First-principles data

r2SCAN+rVV10 predicts that F-containing a-Al2O3 with 0.9 HF/nm² adsorbed (rearranged structure) (1.11 nm² cell) (remark: a rebuilt layer, which a real surface needn't reach; from a provisional projection; one patch of a glass that a learned potential made) has an average F–Al ICOHP of added F bonded to 1 Al of -7.71 eV and a mean ICOBI per F–Al bond, added F with 1 Al neighbors of 0.64.